| Crystal | Symmetry | Case | Functional | Result |
|---|---|---|---|---|
| Ni3CoMgO8 | No. 166 | - | r²SCAN+rVV10 | D(E) averaged from about 0.4 eV below to about 0.4 eV above E_F 0.643 states/eV per atom |
| GaMoNb4 | No. 124 | - | OFR2 | D(E) averaged from about 0.4 eV below to about 0.4 eV above E_F 1.060 states/eV per atom |
| Pt2Ni6La4SiGe7 | No. 121 | - | PBEsol | D(E) averaged from about 0.4 eV below to about 0.4 eV above E_F 0.599 states/eV per atom; G_H 50.41 GPa; Hill Young's modulus E_H 134.1 GPa; elastic stiffness coefficient c11 160.1 GPa; elastic stiffness coefficient c12 114.0 GPa; elastic stiffness coefficient c13 111.1 GPa |
| TaYN2 | No. 156 | P3m1 order with 12% unlike pairs | PBEsol | D(E) averaged from about 0.4 eV below to about 0.4 eV above E_F 0.293 states/eV per atom; energy per atom referenced to the P63/mmc atomic arrangement 253.5 meV/atom |
| MgGe6 | No. 63 | on the lattice of NaGe6 | PBEsol | D(E) averaged from about 0.4 eV below to about 0.4 eV above E_F 0.322 states/eV per atom |
| Al2InN2As | No. 156 | - | PBEsol | D(E) averaged from about 0.4 eV below to about 0.4 eV above E_F 0.210 states/eV per atom |
| Pb7SiC4 | No. 156 | - | HSE06 | D(E) averaged from about 0.4 eV below to about 0.4 eV above E_F 0.256 states/eV per atom |
| Y5Ge3 | P63/mcm | at 1.5 GPa | LDA | D(E) averaged from about 0.4 eV below to about 0.4 eV above E_F 0.634 states/eV per atom |